WC (tungsten carbide) (No. 187), Sc atom occupying a W lattice site
functional: PBEsol on r2SCAN geometries
remark: not checked against measurements; may not be converged with the cell's size
dissolution energy of Sc with elemental bulk Sc and W as reference states: 1.78 eV

one additional Y atom in an H-free amorphous SiOC network with 9% C, defect charge +3, E_F at mid-gap, mean over cells (lowest-energy site in each)
functional: DD-PBE0 on r2SCAN geometries
remark: not checked against measurements; the glass is a bond-switching model
E_sol vs. isolated Y atom: -4.74 eV

CuAl2 (I4/mcm), Re on Cu's site, rich limits set by the pure elements or spontaneous vacancies, ignoring other compounds
functional: PBEsol on r2SCAN geometries
remark: not checked against measurements
solution energy of Re under Cu-rich conditions, relative to bulk Re: 0.64 eV
solution energy of Re under Al-rich conditions, relative to bulk Re: 0.12 eV

an extra Ca atom in amorphous Al3O3N, charge +2, Fermi level at mid-gap, mean over cells' lowest sites
functional: DD-PBE0 on r2SCAN geometries
remark: not checked against measurements; a learned potential made the glass; the glass settled further in some cells
E_sol vs. isolated Ca atom: -4.07 eV